DFT results

When PbZrO2Se (space group P4mm) (+2% biaxial strain in the (100) plane, other dimensions held) is calculated with DFT-LDA, the direction-averaged hole mass mh (harmonic mean) is 0.571 m_0, the strain energy per atom is 9.620 meV/atom and the average in-plane stress (tensile positive) is 4.123 GPa.
We ran r2SCAN meta-GGA on monoclinic La3O6Y (space group Pm) ((001)-plane biaxial strain: -1.5%) (remark: doubtful) and found that its direction-averaged hole mass mh (harmonic mean) is 1.544 m_0.
When orthorhombic aluminum orthotantalate (AlTaO4) (space group Cmmm) is calculated with DFT (PBEsol), the direction-averaged hole mass mh (harmonic mean) is 1.643 m_0.
When rhombohedral lutetium orthoaluminate (LuAlO3) (space group R3c) is calculated with r2SCAN meta-GGA (remark: doubtful), the direction-averaged hole mass mh (harmonic mean) is 0.922 m_0.